{"compound": "Sc3Se2S (001)", "space_group": "Immm", "system": "22.8 Å thick film", "method": "r2SCAN+SOC", "surface formation energy [J/m2]": 0.75}
{"compound": "ZnCdTe2", "space_group": "C2", "system": "Ag on the Cd site (site 2 of 3), on 1 of 9 sublattice sites", "method": "HSE06", "energy of substitution [eV]": 1.56}
{"compound": "MoWS4", "system": "two-dimensional crystal", "method": "HSE06", "calculated largest spacing between adjacent energy levels near the Fermi level [eV]": 2.292, "calculated HOMO-LUMO energy gap ΔEHL [eV]": 2.292}
{"compound": "Ga2InAu4", "system": "(10-11)-oriented slab, ca. 11 Å thick, in the ordered crystal's own setting, outermost Ga sites occupied by Sn", "method": "PBEsol", "D(E) averaged from about 0.2 eV below to about 0.2 eV above EF [states/eV per atom]": 0.370}
{"compound": "Ag5Pd6Mg (010)", "space_group": "Cmmm", "system": "18.0 Å thick film", "method": "r2SCAN+D3(BJ)-ATM", "surface formation energy [J/m2]": 1.55}
{"compound": "Zn3Mg2S4O", "space_group": "C2", "method": "PBEsol", "V/N [Å³ per atom]": 18.3}
{"compound": "In2ZnZr3 (110)", "space_group": "P4/mmm", "system": "6.5 Å thick film", "method": "LDA", "D(E) averaged from about 0.2 eV below to about 0.2 eV above EF [states/eV per atom]": 1.113}
{"compound": "NbLa6O12", "space_group": "R-3", "system": "Se on the O site (next to 4 La), 8.33% Se-doped", "method": "PBEsol", "D(E) averaged from about 0.4 eV below to about 0.4 eV above EF [states/eV per atom]": 0.212}
{"compound": "IrRuSrSi2", "space_group": "I-4m2", "system": "Ag on the Ru site, on 1 of 5 sublattice sites", "method": "LDA", "D(E) averaged from about 0.4 eV below to about 0.4 eV above EF [states/eV per atom]": 0.380}
{"compound": "cubic BaSnO3", "space_group": "Pm-3m", "system": "Er substituting for Ba, 1 in 8", "method": "MS-B86bl", "remark": "doubtful", "total spin moment ms of the cell [μ_B]": 2.568, "largest atomic spin magnetic moment [μ_B]": 2.563}
{"compound": "Ga3InN4", "space_group": "P3m1", "system": "Sn on the Ga site (site 3 of 6), on 1 of 18 sublattice sites", "method": "r2SCAN", "energy of substitution [eV]": 2.56}
{"compound": "TiZrO4 (100)", "space_group": "P-421m", "system": "9.4 Å thick film", "method": "OFR2", "electron affinity χ [eV]": 4.24}
{"compound": "WNbSe2Te2", "space_group": "Cm", "system": "Bi on the Se site (site 1 of 4), 25% Bi-doped", "method": "HSE06", "remark": "doubtful: the average over energy may be far from the value at the Fermi level itself, and can even change the other way", "D(E) averaged from about 0.4 eV below to about 0.4 eV above EF [states/eV per atom]": 0.437}
{"compound": "InLiRu4Nb2", "space_group": "P4/mmm", "method": "PET-MAD-S 1.6 (machine-learned potential)", "V/N [Å³ per atom]": 15.1}
{"compound": "Al2AgNa3B2S8", "space_group": "C2", "method": "MACE-MPA-0 (machine-learned potential)", "formation energy [eV per atom]": -0.83}
{"compound": "Ga2Pt11CuMg2", "space_group": "Cm", "system": "dopants close together", "method": "r2SCAN", "D(E) averaged from about 0.4 eV below to about 0.4 eV above EF [states/eV per atom]": 0.617, "pair association energy (negative favors association) [eV]": -0.191}
{"compound": "chalcopyrite AlCuSe2", "system": "Ni on the Cu site, 25% Ni-doped", "method": "HSE06", "calculated largest spacing between adjacent energy levels near the Fermi level [eV]": 2.007, "calculated HOMO-LUMO energy gap ΔEHL [eV]": 2.007, "total spin moment ms of the cell [μ_B]": 1, "largest atomic spin magnetic moment [μ_B]": 0.947, "experimental value": "undoped AlCuSe2 (chalcopyrite, I-42d): band gap = 2.67 eV (298 K)"}
{"compound": "Cu3ZrHf", "space_group": "Cmcm", "method": "r2SCAN+SOC", "D(E) averaged from about 0.2 eV below to about 0.2 eV above EF [states/eV per atom]": 0.696}
{"compound": "Al3Ir2Mn", "space_group": "P4/mmm", "method": "r2SCAN", "net magnetization [μB per atom]": 0.46}
{"compound": "ZnSrC2N4", "space_group": "P21/m", "system": "Ge on the C site (site 1 of 2), on 1 of 8 sublattice sites", "method": "PBEsol", "energy of substitution [eV]": 3.00}
{"compound": "PdAu4In", "space_group": "C2/m", "system": "(100) surface, 8.7 Å film", "method": "PBEsol", "remark": "doubtful", "D(E) averaged from about 0.2 eV below to about 0.2 eV above EF [states/eV per atom]": 0.497}
{"compound": "Ga2Sn2Bi", "space_group": "P4/mbm", "method": "LDA", "D(E) averaged from about 0.2 eV below to about 0.2 eV above EF [states/eV per atom]": 0.481}
{"compound": "Mg8Rh2Au", "space_group": "P-1", "system": "neutral H interstitial, 33-atom cell, from the pure elements", "method": "BEEF-vdW", "remark": "doubtful: it includes the strain energy of another functional's geometry", "ΔEf [eV]": 0.12}
{"compound": "NiPdSb (110)", "space_group": "F-43m", "system": "10.4 Å thick film", "method": "TM", "D(E) averaged from about 0.2 eV below to about 0.2 eV above EF [states/eV per atom]": 0.745}
{"compound": "Al6PAs5", "space_group": "C222", "system": "neutral P-on-Al antisite (next to 3 As and 1 P), 48-atom cell, from the pure elements", "method": "r2SCAN+D3(BJ)", "remark": "doubtful: it includes the strain energy of another functional's geometry", "ΔEf [eV]": 3.21}
{"compound": "Cu2NiCo3 (11-20)", "space_group": "P-6m2", "system": "3.7 Å thick film", "method": "r2SCAN", "remark": "doubtful", "spin polarisation in the vicinity of the Fermi level [%]": -65.29}
{"compound": "Pt3FeV2 (010)", "space_group": "Cmmm", "system": "5.7 Å thick film", "method": "HSE06", "remark": "not the ground state", "calculated energy gap [eV]": 0.00}
{"compound": "Cu3Ag (110)", "space_group": "P4/mmm", "system": "9.5 Å thick film", "method": "r2SCAN", "remark": "doubtful", "electron work function [eV]": 4.42}
{"compound": "YCaSe2", "space_group": "P4/mmm", "system": "Zr on the Ca site, on 1 of 8 sublattice sites", "method": "r2SCAN+SOC", "D(E) averaged from about 0.4 eV below to about 0.4 eV above EF [states/eV per atom]": 0.339}
{"compound": "Mg6PtAg2", "space_group": "P-3m1", "system": "(10-10) surface, 12.2 Å film", "method": "HSE06", "calculated energy gap [eV]": 0.00}
{"compound": "TiMnInS3", "space_group": "Cmcm", "system": "neutral S-on-Ti antisite, periodic cell with 36 atoms", "method": "PBEsol+DMFT", "remark": "not the ground state", "largest long-lived d-shell local moment in the paramagnetic state [μ_B]": 4.055, "maximum equal-time d-shell moment [μ_B]": 4.148}
{"compound": "IrZrP", "space_group": "Pnma", "method": "PBEsol", "D(E) averaged from about 0.4 eV below to about 0.4 eV above EF [states/eV per atom]": 0.245, "Hill shear modulus [GPa]": 117.4, "Hill-averaged Young's modulus [GPa]": 302.7, "Poisson's ratio (Voigt–Reuss–Hill average)": 0.289, "longitudinal sound speed in the polycrystalline material [km s⁻¹]": 5.858, "S-wave velocity of the polycrystalline material [km s⁻¹]": 3.191}